Simulation summary

When a calcium-for-hafnium substitution neighboring a niobium-for-hafnium substitution (Ca_Hf–Nb_Hf) in monoclinic hafnium oxide (charge -2, spin 1/2, about C1 symmetry, nucleus: O with 1 Hf at 1.98 Å, 1 Nb at 1.99 Å and 1 Ca at 2.33 Å, 1.99 Å from the atom with the most spin) is calculated with hybrid DFT (HSE06), the principal ¹⁷O hyperfine value (smallest in size) is -7.24 MHz, the principal ¹⁷O hyperfine value (middle in size) is 8.24 MHz, the principal ¹⁷O hyperfine value (largest in size) is 10.1 MHz and the core-polarization part of the isotropic ¹⁷O hyperfine coupling is 2.31 MHz.
When Hf on Al's site next to interstitial O in alpha-Al2O3 in R-3c (charge 0, spin 1/2, about C1 symmetry, nucleus: O with 3 Al at 1.79 to 1.99 Å and 1 Hf at 2.00 Å, 3.77 Å from the atom with the most spin) is calculated with hybrid DFT (HSE06) (remark: this charge is never the stable one), the principal ¹⁷O hyperfine value (smallest in size) is -3.70 MHz, the principal ¹⁷O hyperfine value (middle in size) is -3.74 MHz, the principal ¹⁷O hyperfine value (largest in size) is -22.4 MHz and the core-polarization part of the isotropic ¹⁷O hyperfine coupling is 4.72 MHz.